[DFT (PBEsol)] Ru4Ni5 (space group I4/m): density = 10.74 g/cm³, mean distance to the nearest neighbour = 2.468 Å, lattice constant a = 9.078 Å, lattice constant c = 2.619 Å, mean distance from the Ru site to its 13 nearest neighbours = 2.642 Å
[DFT (r2SCAN)] InTlF₆ (space group #148): density = 5.993 g/cm³, mean distance to the nearest neighbour = 2.095 Å, lattice constant a = 5.241 Å, lattice constant c = 15.14 Å, mean distance from the Tl site to its 6 nearest neighbours = 2.172 Å
[DFT (r2SCAN)] In₉Ir₂Ca (space group #191): density = 8.363 g/cm³, mean distance to the nearest neighbour = 2.843 Å, lattice constant a = 8.939 Å, lattice constant c = 4.183 Å, mean distance from the Ca site to its 20 nearest neighbours = 4.025 Å
[DFT (PBEsol)] GaCdIr₂ (space group #225) (remark: doubtful): density = 15.75 g/cm³
[DFT (PBEsol)] Pd₃PtCo₄ (space group #160): density = 12.15 g/cm³, mean distance to the nearest neighbour = 2.507 Å, lattice constant a = 2.646 Å, lattice constant c = 50.72 Å, mean distance from the Pd site to its 12 nearest neighbours = 2.676 Å
[DFT (PBEsol)] Ir₂MnGe (space group #225): density = 15.35 g/cm³, mean distance to the nearest neighbour = 2.620 Å, lattice constant a = 6.052 Å, mean distance from the Mn site to its 8 nearest neighbours = 2.620 Å
[DFT (r2SCAN)] Pd₄Nb₃Si₄ (space group #71): density = 8.083 g/cm³, mean distance to the nearest neighbour = 2.451 Å, lattice constant a = 3.870 Å, lattice constant b = 6.763 Å, lattice constant c = 12.82 Å, mean distance from the Nb site to its first shell of neighbours = 2.871 Å
[DFT (r2SCAN)] Al₃Co₂Ni (space group #139): density = 6.161 g/cm³, mean distance to the nearest neighbour = 2.460 Å, lattice constant a = 4.023 Å, lattice constant c = 17.16 Å, mean distance from the Ni site to its 8 nearest neighbours = 2.476 Å